crystal & symmetry & case & observed & functional & computed band-gap energy [eV] \\
\hline
S & R-3m & - & S (native sulfur, Fddd): band gap 2.6 eV (approximate) & HSE06+D3(BJ) & 0.00 \\
double perovskite barium zinc tungstate & - & uniaxial strain ∥ [110]: +2.4%, transverse dimensions constant & - & HSE06@PBE & 4.78 \\
cubic barium titanate & #221 & uniaxial strain ∥ [110]: -2.4%, transverse dimensions constant & unstrained BaTiO3 (Pm-3m): band gap 3.41 eV (thermal gap from high-temperature equilibrium conductivity (above 600 C), conductivity minimum vs PO2) & RPBE & 1.76 \\
TiSiC$_2$ & #160 & - & - & PBE0 & 2.77 \\